- In at the Σ19 (116)[1-10] symmetric tilt grain boundary in bcc Mo, substituting for Mo 3.1 Å from the boundary plane, one solute atom per 0.61 nm²: DFT (r2SCAN) (remark: this method missed its lab check) segregation energy from a substitutional site in bulk Mo (negative if bound) -0.84 eV